Computed values

According to HSE06, GaOF (space group Pmn2_1) has a net moment of 0.00 μB/atom. According to r2SCAN for the defects, against the other code's G0W0 band edges, Ca2Ti3O8 (space group C2/m) has a p-type doping limit above G0W0's valence-band top of 2.03 eV and a n-type doping limit below G0W0's conduction-band bottom of -0.14 eV. According to PBEsol, Ti3Al (space group P6_3/mmc) has a mean energy of a set of vacancies of 2.49 eV. At the r2SCAN level, HfTi2P (space group Cmcm) shows a bulk modulus of 152 GPa.